formula; system; method; remark; quadrupole coupling C_Q of ¹⁷O [MHz]; field-gradient asymmetry η
InGaZnO4 in the amorphous phase; "O atom (neighbours Zn at 2.02 Å (which has 5 O), In at 2.22 Å (6 O), In at 2.24 Å (6 O), In at 2.32 Å (6 O); 2.56 Å from the defect) at interstitial H (charge -1; as H on metal; nearest metals Ga at 1.6 Å, In at 2.5 Å, In at 2.8 Å, In at 3.1 Å and Ga at 3.2 Å)"; HSE06 on r2SCAN geometries; "such values missed their lab check; a learned potential made the glass; usually not the lowest form at this charge"; -1.72; 0.77